r2SCAN+rVV10 gives the AlTi₄N₃(0001)/PtS(110) interface (remark: this method failed a lab check: work of separation) an interfacial work of separation of 3.70 J/m2.
r2SCAN gives MoNi₄ on AlGaN₂(0001) an areal energy density of the interface of 2.07 J/m2.